First-principles data

clean RuAl(110), ordered monolayer of the phosphonic acid C18H39O3P (R-PO(OH)2 → RPO3H* + ½ H2, R = octadecyl), coverage 3.19 molecules nm⁻², 2 per surface cell / rev-vdW-DF2 (remark: r2SCAN+rVV10's magnetism here may be an artefact) / n(gauche) for the tail bonds 0 per cell / ⟨N_bonds⟩ (molecule–surface) 3 per molecule / average O–Al bond length (molecule–surface) 1.95 Å / average O–Ru bond length (molecule–surface) 2.43 Å
4H-SiC (space group P6_3mc, hexagonal), scandium substituting for silicon adjacent to a missing carbon atom, 4H polytype, charge -2, spin 1/2, on the hexagonal site of C and the quasi-cubic site of Si, about Cs symmetry, nucleus: Si with 3 C at 1.91 to 1.92 Å, 2.67 Å from the atom with the most spin / PBEsol on HSE06 geometries (remark: the isotropic part lacks core polarization) / isotropic part of the ²⁹Si hyperfine tensor 16.6 MHz / b(²⁹Si) (A∥ = a + 2b) 0.57 MHz
α-cristobalite SiO2(101) with 4.9 single silanols per nm², band of the Si-O stretch of OH bonded to Si (mixed with the motion of the slab's own bonds; bend of OH bonded to Si; 5 modes per cell) at the reacting site before the step O-Ru(C5H5)(CO)2* + H2O → O-Ru(OH)(CO)2* + CpH (earlier: RuCpEt(CO)2 binds at O-H and loses Et as C2H6), 1.6 nm² cell / rev-vdW-DF2 / average interatomic distance in the bonds that stretch 1.648 Å
amorphous In-Ga-Zn oxide (In:Ga:Zn = 1:4:1), O atom (bonded to 2 Ga and 1 Zn at 1.81 to 1.96 Å), defect-free, quenched sample 5 / HSE06 on r2SCAN geometries (remark: such values missed their lab check; a learned potential made the glass) / nuclear quadrupole coupling constant C_Q of ¹⁷O 6.29 MHz
rhombohedral Bi2Se3 (space group R-3m, rhombohedral), arsenic substituting for bismuth, μi = μi(pure element) for every species / rev-vdW-DF2 with HSE06 band edges (remark: not checked against measurements) / midgap formation energy 0.64 eV / equilibrium charge state for a mid-gap Fermi level 0.00 e
gas-phase reaction HfCl3(OiPr) → HfHCl3 + Me2CO / transition-state theory on ωB97M-V (remark: not checked against measurements; the saddle lies below the separated products) / log10 of the first-order rate coefficient at the high-pressure limit, in s⁻¹, at 400 °C -1.7
aqueous Si(CH3)2-O in the ring Si(CH3)2O(SiH2O)3, before any attack on the bond shown by the dash / B3LYP-D4/C-PCM / length of the Si–O bond to the leaving group 1.656 Å
gaseous CrO2(OiPr)2, name: diisopropoxodioxochromium / ωB97M-V//ωB97X-D3(BJ) (remark: the ion is at best metastable) / cation energy change on optimisation from the neutral molecule's geometry -0.56 eV
cubic Ru (space group Fm-3m, cubic), sheared along [110] on (001), cell otherwise free to relax / DFT-PBEsol (remark: past the first instability in r2SCAN) / Cauchy shear stress at 7% shear strain 18.0 GPa / Cauchy shear stress at 10.5% shear strain 25.6 GPa / Cauchy shear stress at 14% shear strain 31.6 GPa / Cauchy shear stress at 17.5% shear strain 35.9 GPa / Cauchy shear stress at 21% shear strain 38.0 GPa / Cauchy shear stress at 24.5% shear strain 37.0 GPa
AlN(0001), with OH on three in four of the top Al atoms and H2O on the rest, Al atom (bonded to 3 Cl, and to 3 O of the surface) of intact adsorbed AlCl3, coverage 1.00 per nm² / r2SCAN ΔSCF on r2SCAN+rVV10 geometries (remark: its lab check passed, but had no case like this; the slab has an unscreened polarization field; the surface is metastable, as it has a lower form; the slab's own field lowers the top's lines by roughly 0.55 eV against the substrate's; a bond of the surface opens) / ΔEB(Al 2p3/2) relative to the substrate line 0.81 eV / Al 2p3/2 CLS in the initial-state approximation, relative to the substrate peak 0.34 eV
cubic ordered Ga0.25Al0.75P (space group P-43m, cubic), lithium substituting for aluminum, alloy with ordered site occupancies / hybrid DFT (HSE06) (remark: not converged with the cell's size) / (+4/0) transition level above the valence band 0.30 eV / (+4/0) transition level below the conduction band 2.00 eV / (0/-1) acceptor level above the valence band 0.37 eV / (0/-1) acceptor level below the conduction band 1.93 eV
cubic TiC (space group Fm-3m, cubic), titanium vacancy migration, self-diffusion, element-rich limits from the pure elements or the onset of spontaneous vacancy formation, other compounds neglected / RPBE on r2SCAN geometries (remark: the same calculation in r2SCAN missed its lab check; a lower path may be missing; diffusion in real samples may be far faster) / diffusion activation energy at the equilibrium vacancy concentration under Ti-rich conditions 8.61 eV / diffusion activation energy at the equilibrium vacancy concentration under C-rich conditions 8.11 eV